DFT results

rearranged form of amorphous HfO2 with F, then modified (O replaced by 2 F: 3.3 per nm²), recoil ejection of HfF from the surface, 1.19 nm² cell, 0 K, initial velocity along the outward normal given to the whole HfF unit, which is anchored by 6 Hf-F bonds and whose Hf sits 1.82 Å below the top atom | r²SCAN molecular dynamics (remark: not checked against measurements; it probably comes clear as an ion, and the cost of making it neutral is counted; may be off, as the trajectory didn't conserve energy well; a learned potential made the glass) | estimated outward kinetic energy of the ejected HfF$_5$ after a recoil of 15.9 eV 0.06 eV